rev-vdW-DF2 run on C2H4 adsorbed on Si/Ti-terminated C54-TiSi2(131) (axes a < b < c) finished: nearest surface Si distance from adsorbate C = 1.94 Å, nearest surface Ti distance from adsorbate C = 2.57 Å, nearest surface Ti distance from adsorbate H = 2.09 Å, longest C-H bond length in the adsorbate = 1.14 Å, d(C–C) in the adsorbate = 1.52 Å
rev-vdW-DF2 run on cyclic surface species cyclo[CH2CH2CH2CH2CH] on the mixed cobalt/silicon-terminated CoSi(100) face finished: nearest surface Si distance from adsorbate C = 1.95 Å, nearest surface Co distance from adsorbate H = 1.84 Å, r_max(C–C), adsorbate-internal bonds = 1.55 Å
rev-vdW-DF2 run on CH2N adsorbed on Si-terminated hexagonal MoSi2(10-11) finished: nearest surface Si distance from adsorbate C = 1.95 Å, nearest surface Si distance from adsorbate N = 1.81 Å, nearest surface Mo distance from adsorbate N = 2.24 Å, C-H bond length of the adsorbed species = 1.10 Å, C-N bond length of the adsorbed species = 1.48 Å
rev-vdW-DF2 run on CH2NCH adsorbed on the (010) surface of NiSi with mixed Ni/Si termination (lattice parameters b < a < c) finished: nearest surface Si distance from adsorbate C = 1.90 Å, nearest surface Ni distance from adsorbate C = 2.18 Å, nearest surface Si distance from adsorbate N = 1.81 Å, C-H bond length of the adsorbed species = 1.10 Å, longest C-N bond length in the adsorbate = 1.46 Å
rev-vdW-DF2 run on C2H5 adsorbed on Si-terminated NiSi2(111) finished: nearest surface Si distance from adsorbate C = 1.91 Å, C-H bond length of the adsorbed species = 1.10 Å, d(C–C) in the adsorbate = 1.53 Å
rev-vdW-DF2 run on CHNH2* on Si-terminated CoSi2(111) finished: nearest surface Si distance from adsorbate C = 1.89 Å, nearest surface Co distance from adsorbate C = 2.01 Å, nearest surface Si distance from adsorbate N = 2.03 Å, C-H bond length of the adsorbed species = 1.10 Å, C-N bond length of the adsorbed species = 1.50 Å, N-H bond length of the adsorbed species = 1.03 Å
r2SCAN+rVV10 run on CH2 on a Si(100)-(2×1) slab whose dimer atoms each carry one H, adsorbed as the whole molecule, 0.85 per square nanometre (remark: at best metastable, as a reacted form is lower in r2SCAN+rVV10; a bond of the surface opens) finished: minimum C-Si distance between adsorbate C and surface Si = 1.93 Å, largest change in C–H bond distance upon adsorption = 0.016 Å
rev-vdW-DF2 run on CHCHCH adsorbed on Si-terminated PtSi(011) (axes b < a < c) finished: nearest surface Si distance from adsorbate C = 1.85 Å, nearest surface Pt distance from adsorbate C = 2.27 Å, longest C-H bond length in the adsorbate = 1.10 Å, r_max(C–C), adsorbate-internal bonds = 1.47 Å
rev-vdW-DF2 run on CH3CHCHC adsorbed on Si-terminated HfSi(210) (axes b < c < a) finished: nearest surface Si distance from adsorbate C = 1.89 Å, nearest surface Hf distance from adsorbate C = 2.20 Å, r_max(C–C), adsorbate-internal bonds = 1.50 Å, C-H bond length of the adsorbed species = 1.10 Å
rev-vdW-DF2 run on CH3CH* on Si-terminated Mo3Si(110) finished: nearest surface Si distance from adsorbate C = 1.90 Å, nearest surface Mo distance from adsorbate C = 2.21 Å, C-H bond length of the adsorbed species = 1.10 Å, d(C–C) in the adsorbate = 1.52 Å
rev-vdW-DF2 run on CH3CCHC on (010)-oriented ScSi with a mixed Sc/Si terminating layer (crystal axes chosen so that c < a < b) finished: nearest surface Si distance from adsorbate C = 1.90 Å, nearest surface Sc distance from adsorbate C = 2.31 Å, r_max(C–C), adsorbate-internal bonds = 1.52 Å, C-H bond length of the adsorbed species = 1.11 Å
rev-vdW-DF2 run on Ni-terminated δ-Ni2Si(100) (axes b < a < c) with adsorbed cyclo[CCCHCHCH] finished: nearest surface Si distance from adsorbate C = 1.89 Å, nearest surface Ni distance from adsorbate C = 2.12 Å, r_max(C–C), adsorbate-internal bonds = 1.49 Å, C-H bond length of the adsorbed species = 1.09 Å